formula; symmetry; case; method; remark; result
Sr₈N₄O; No. 216; (001)-oriented surface, 5.4-Å-thick slab; DFT-HSE06; doubtful: it includes the strain energy of another functional's geometry; surface energy 0.41 J/m²
Zr₃SeTe₅; No. 156; neutral Hᵢ center, 36-atom supercell, elemental reference states; DFT (LDA); doubtful: it includes the strain energy of another functional's geometry; defect formation energy 0.52 eV
Hf4SSe4Te3; P1; neutral Se vacancy (site 2 of 4), 24-atom cell; MGGAC; -; density of states within about 0.4 eV of the Fermi level 0.272 states/eV per atom
AlGa₅MgN₂P₅; No. 1; middle dopant pair; DFT-HSE06; doubtful; calculated widest gap near the Fermi level 1.145 eV
CSn₃; No. 59; -; DFT-PBEsol; -; energy of formation 0.59 eV per atom
MgSrGe; No. 62; (100)-oriented surface, 11.6-Å-thick slab; DFT-r2SCAN; -; surface energy 1.14 J/m²
SrIr2CuGa4; R-3m; (11-20) surface, 4.2 Å film; DFT-HSE06; doubtful: it includes the strain energy of another functional's geometry; surface energy 1.01 J/m²
Cu15In4; P4/mmm; Pd substituting for Cu (site 4 of 6), 3.33% Pd; DFT-r2SCAN; -; "lattice constant a 3.798 Å; lattice constant c 18.25 Å; mean distance from the doped site to its 11 nearest neighbours 2.682 Å; change in volume per atom 0.497 %"
Ir₄Sc₂Mg₂B; No. 139; (101)-oriented surface, 18.7-Å-thick slab; optB88-vdW; doubtful: it includes the strain energy of another functional's geometry; surface energy 1.55 J/m²
Cu₆NiPt; No. 12; (010)-oriented surface, 9.1-Å-thick slab; DFT-r2SCAN; -; work function 4.88 eV
OsLaRa₂O₆; No. 225; neutral V_O center, 30-atom supercell, elemental reference states; DFT-r2SCAN; not the ground state; defect formation energy 5.23 eV
Sr2Ca2S3O; Imm2; -; DFT-HSE06; -; volume 23.2 Å³ per atom
La₃PAs₂; No. 71; (001)-oriented surface, 12.9-Å-thick slab; DFT-r2SCAN; -; "mean distance to the nearest neighbour 2.967 Å; distance between the film's outermost nuclei 10.74 Å; shortest distance between two atoms 2.884 Å"
Zr3Ti3Ge2P; P-62m; Nb substituting for Ti, 1 in 9; DFT-PBEsol; -; substitution energy 0.52 eV
Al₃InP₃Sb; No. 160; Mg_Al center (next to 4 P), 1 of 12 replaced; DFT (LDA); doubtful: it includes the strain energy of another functional's geometry; substitution energy 0.43 eV
TiNb₂Hf₂C₅; No. 160; Zr_Ti center, 1 of 4 replaced; r2SCAN+rVV10; -; density of states within about 0.4 eV of the Fermi level 0.271 states/eV per atom